{"compound": "Rb2AgBr3Cl", "space_group": "Amm2", "system": "neutral Cl vacancy, 28-atom cell", "method": "AM05", "density of states N(E) averaged over approximately EF ± 0.4 eV [states/eV per atom]": 0.330}
{"compound": "AgAlCoTi", "space_group": "P4mm", "method": "DFT (r2SCAN)", "density of states N(E) averaged over approximately EF ± 0.4 eV [states/eV per atom]": 0.835}
{"compound": "Mo4Nb3W", "space_group": "P4/mmm", "method": "DFT (LDA)", "density of states N(E) averaged over approximately EF ± 0.4 eV [states/eV per atom]": 0.572}
{"compound": "ordered Ta1.5Nb1.5Mo", "space_group": "R-3m", "method": "hybrid DFT (HSE06)", "density of states N(E) averaged over approximately EF ± 0.4 eV [states/eV per atom]": 0.940, "highest phonon frequency at q = 0 for the cell used in the calculation [cm-1]": 227.0, "energy of mixing ΔE_mix (reference states: Ta3Mo5 and Ta3Nb5, both in space group Im-3m) [meV/atom]": 33.30}
{"compound": "Cu4HfIr", "space_group": "F-43m", "method": "DFT (r2SCAN)", "density of states N(E) averaged over approximately EF ± 0.4 eV [states/eV per atom]": 0.591}
{"compound": "B3Pd7", "space_group": "P6_3mc", "method": "vdW-DF2", "density of states N(E) averaged over approximately EF ± 0.4 eV [states/eV per atom]": 0.377}
{"compound": "C4MoTi2Zr", "space_group": "R3m", "system": "V_{C}^{0} center (next to 3 Mo and 3 Ti), cell size N_atoms = 32", "method": "v2-sregTM", "remark": "doubtful: the average over energy may be far from the value at the Fermi level itself, and can even change the other way", "density of states N(E) averaged over approximately EF ± 0.4 eV [states/eV per atom]": 0.286}
{"compound": "AlAuHfNi", "space_group": "P-3m1", "system": "V_{Au}^{0} center, cell size N_atoms = 32", "method": "DFT (PBEsol)", "density of states N(E) averaged over approximately EF ± 0.4 eV [states/eV per atom]": 0.489}
{"compound": "Ag2HgSe2SnTe2", "space_group": "Fmm2", "system": "Cd_{Hg} center, 1 out of 4", "method": "DFT (LDA)", "density of states N(E) averaged over approximately EF ± 0.4 eV [states/eV per atom]": 0.171}
{"compound": "Co4PdNi3", "space_group": "C2/m", "system": "neutral Pd vacancy, 32-atom cell", "method": "DFT (PBEsol)", "density of states N(E) averaged over approximately EF ± 0.4 eV [states/eV per atom]": 1.198, "spin polarisation in the vicinity of the Fermi level [%]": -63.49, "total spin magnetic moment of the cell [Bohr magnetons]": 35.5, "maximum site-projected spin moment [Bohr magnetons]": 1.781}
{"compound": "Ba2Ga4PdZn3", "space_group": "P-4m2", "system": "Pd_{Zn}^{0} center (4-fold site), cell size N_atoms = 30", "method": "DFT (r2SCAN)", "density of states N(E) averaged over approximately EF ± 0.4 eV [states/eV per atom]": 0.446}
{"compound": "FeGaNbNi", "space_group": "I-4m2", "method": "hybrid DFT (HSE06)", "density of states N(E) averaged over approximately EF ± 0.4 eV [states/eV per atom]": 0.184}
{"compound": "pentaniobium trisilicide", "space_group": "P6_3/mcm", "method": "r2SCAN+rVV10", "density of states N(E) averaged over approximately EF ± 0.4 eV [states/eV per atom]": 0.652}
{"compound": "Al4IrNiRh2", "space_group": "Amm2", "method": "vdW-DF-cx", "density of states N(E) averaged over approximately EF ± 0.4 eV [states/eV per atom]": 0.421}
{"compound": "MnNi2Sc2", "space_group": "C2/m", "method": "DFT (PBEsol)", "density of states N(E) averaged over approximately EF ± 0.4 eV [states/eV per atom]": 0.959, "maximum site-projected spin moment [Bohr magnetons]": 2.880}
{"compound": "MnAl", "space_group": "Pm-3m", "method": "DFT (r2SCAN)", "density of states N(E) averaged over approximately EF ± 0.4 eV [states/eV per atom]": 0.508, "spin polarisation in the vicinity of the Fermi level [%]": -39.37, "maximum site-projected spin moment [Bohr magnetons]": 3.377, "observed": "MnAl (τ, P4/mmm): ordered moment = 1.94 μB (for Mn)"}
{"compound": "Al3Ni2Ta", "space_group": "P4/mmm", "method": "SCAN", "density of states N(E) averaged over approximately EF ± 0.4 eV [states/eV per atom]": 0.396}
{"compound": "Rh3SiY2", "space_group": "R-3m", "system": "B_{i}^{0} center, cell size N_atoms = 24", "method": "DFT (r2SCAN)", "density of states N(E) averaged over approximately EF ± 0.4 eV [states/eV per atom]": 0.444}
{"compound": "NiAl", "space_group": "I41/amd", "system": "Cu substituting for Ni, 1 in 18", "method": "DFT (PBEsol)", "density of states N(E) averaged over approximately EF ± 0.4 eV [states/eV per atom]": 0.258}
{"compound": "Ca8Mg2Rh", "space_group": "C2/m", "method": "DFT (PBEsol)", "density of states N(E) averaged over approximately EF ± 0.4 eV [states/eV per atom]": 0.934, "G_Hill [GPa]": 10.60, "Young's modulus (Voigt–Reuss–Hill average) [GPa]": 27.72, "Voigt-Reuss-Hill Poisson ratio ν_VRH": 0.307, "polycrystalline longitudinal sound velocity [km/s]": 4.165, "transverse elastic wave velocity in the polycrystal [km/s]": 2.198}
{"compound": "Ga3In3P2Sb4", "space_group": "Cm", "system": "Pb_{In} center (site 1 of 3), 1 out of 9", "method": "DFT (LDA)", "density of states N(E) averaged over approximately EF ± 0.4 eV [states/eV per atom]": 0.150}
{"compound": "Ga4LaY3", "space_group": "P4/mmm", "system": "Al_{Ga} center, 1 out of 16", "method": "r2SCAN+rVV10+SOC", "density of states N(E) averaged over approximately EF ± 0.4 eV [states/eV per atom]": 0.447}
{"compound": "rock-salt InAs", "space_group": "Fm-3m", "system": "Nb substituting for In, 1 in 16", "method": "HISS", "density of states N(E) averaged over approximately EF ± 0.4 eV [states/eV per atom]": 0.355}
{"compound": "ordered Sn0.5Si0.1Ge0.4", "space_group": "Cm", "method": "HSEsol", "density of states N(E) averaged over approximately EF ± 0.4 eV [states/eV per atom]": 0.046}